1. CsPbI3 (Cmcm), neutral Pb vacancy, 30-atom cell: DD-r²SCANH (remark: doubtful) net spin moment of the cell 2 μB
2. monoclinic AuAgV4S8 (No. 8): PET-MAD-S 1.6 (machine-learned potential) volume 19 Å³/atom
3. tetragonal Rh5Hf4Sc(110) surface (No. 123), slab thickness = 4.6 Å: HSE06 (remark: doubtful: it includes the strain energy of another functional's geometry) surface energy 1.5 J/m2
4. CaAu2Ge2 (I4/mmm), neutral H interstitial, 25-atom cell: vdW-DF density of states within about 0.4 eV of the Fermi level 0.307 states/eV per atom
5. cubic AgMgSr2 (No. 225), La replacing Sr, 1 of 16 replaced: r²SCAN lattice constant a 8.069 Å, mean distance from the doped site to its 8 nearest neighbours 3.366 Å, change in volume per atom -0.783 %
6. orthorhombic Ta5Si3 (pentatantalum trisilicide) (No. 69), Fe replacing Si (10-fold site), 1 of 12 replaced: r²SCAN lattice constant a 9.239 Å, lattice constant b 9.234 Å, lattice constant c 11.88 Å, mean distance from the doped site to its 10 nearest neighbours 2.760 Å, change in volume per atom 0.292 %
7. orthorhombic Pt3Fe3V2 (No. 21): r²SCAN (remark: doubtful: it includes the strain energy of another functional's geometry) energy of mixing from VPt3 and VFe3 in the I4/mmm structure -138.0 meV/atom
8. rhombohedral Al4NiPtRu2(11-20) surface (No. 166), slab thickness = 6.3 Å: r²SCAN+rVV10 surface energy 2.3 J/m2
9. Ta6Ru5Rh (C2/m): r²SCAN+SOC (remark: doubtful: it includes the strain energy of another functional's geometry) formation energy -0.4 eV/atom
10. tetragonal Sn6Ge2Te3Se5 (No. 139): r²SCAN density 6.100 g/cm³, mean distance to the nearest neighbour 2.984 Å, lattice constant a 6.057 Å, lattice constant c 24.27 Å, mean distance from Te to its 6 nearest neighbours 3.038 Å, mean distance from Se to its 6 nearest neighbours 3.026 Å
11. ZnN6 (C2), C substituting for N (site 6 of 8), 8.33% C: r²SCAN net spin moment of the cell 1 μB, largest spin moment on one atom 0.351 μB
12. tetragonal Sn2La4O(100) surface (No. 139), slab thickness = 12.1 Å: HSE12s (remark: doubtful: it includes the strain energy of another functional's geometry) surface energy 0.9 J/m2
13. tetragonal Mn2YGeSi(100) surface (No. 107), slab thickness = 3.9 Å: HSE06 (remark: doubtful: it includes the strain energy of another functional's geometry) surface energy 1.5 J/m2
14. trigonal GaRu3Ti2 (No. 164), neutral missing Ru atom (next to 3 Ga and 5 Ti), supercell size: 36 atoms: PBEsol density of states within about 0.4 eV of the Fermi level 0.598 states/eV per atom
15. Mg2RhCoSb2 (C2/c), Sn substituting for Sb, 1 in 8: r²SCAN density of states within about 0.4 eV of the Fermi level 0.462 states/eV per atom, spin polarisation near the Fermi level 2.55 %, net spin moment of the cell 4.57 μB, largest spin moment on one atom 1.252 μB
16. tetragonal Ni2PdSc (No. 123), neutral missing Pd atom, supercell size: 32 atoms: PBEsol mean outward shift of the defect site's first shell of neighbours -0.044 Å, largest shift of a host atom 0.120 Å
17. tetragonal AlCr5(110) surface (No. 123), slab thickness = 6.1 Å: r²SCAN (remark: doubtful) density of states within about 0.2 eV of the Fermi level 0.591 states/eV per atom, spin polarisation near the Fermi level 13.11 %, largest spin moment on one atom 3.369 μB
18. Ga2AlN3 (C2221), (110) surface, 8.5 Å film: HSE06 electron affinity 5.4 eV
19. monoclinic Mo2Zr2SiGe (No. 11): r²SCAN density of states within about 0.4 eV of the Fermi level 0.437 states/eV per atom, energy of mixing from ZrMoSi and ZrMoGe in the Pnma structure -1.062 meV/atom
20. MoCr2 (P63/mmc), (10-10) surface, 12.4 Å film: TM density of states within about 0.2 eV of the Fermi level 1.236 states/eV per atom
21. hexagonal Pd7Pt2(10-10) surface (No. 189), slab thickness = 13.1 Å: HISS work function 5.6 eV
22. rhombohedral Zn2CdS2Se(11-20) surface (No. 160), slab thickness = 9.8 Å: HSE06 calculated smallest direct gap 2.723 eV
23. tetragonal NbZrCN (No. 99), Hf replacing Nb (next to 1 C and 5 N), 25% Hf doping: PBEsol density of states within about 0.4 eV of the Fermi level 0.327 states/eV per atom
24. triclinic Zr6MgN (No. 2): SOGGA density of states within about 0.4 eV of the Fermi level 0.988 states/eV per atom
25. Ti3MoGa2 (Cmmm), (100) surface, 8.5 Å film: PBEsol work function 4.5 eV
26. cubic PdBaGe(001) surface (No. 198), slab thickness = 13.5 Å: WC work function 2.6 eV
27. orthorhombic NiHfP (No. 62), Y replacing Hf, 1 of 8 replaced: r²SCAN substitution energy 0.1 eV
28. hexagonal Pd6BaSb4 (No. 187), neutral missing Sb atom (6-fold site), supercell size: 33 atoms: OFR2 density of states within about 0.4 eV of the Fermi level 0.499 states/eV per atom
29. hexagonal Ir3Ca5S12 (No. 189): SevenNet-l3i5 (machine-learned potential) shear modulus (Hill average) 22.26 GPa, Young's modulus (Hill average) 58.93 GPa, elastic constant C11 75.51 GPa, elastic constant C12 42.08 GPa, elastic constant C13 37.15 GPa, elastic constant C33 128.2 GPa
30. CaTlSbCl6 (P312): HSE06 formation energy -1.5 eV/atom
31. orthorhombic Al2Ga3In3N8 (No. 21): optB88-vdW calculated widest gap near the Fermi level 1.099 eV, calculated gap between filled and empty levels 1.099 eV
32. LiYbO2 (lithium ytterbium oxide), (001) thin film, ~7 Å thick: PBEsol work function 3.8 eV